PET-OMat-S (machine-learned potential) gives SnHgSTe (#123) (at p = 1.5 GPa) a mean atomic volume of 26.7 Å3/atom.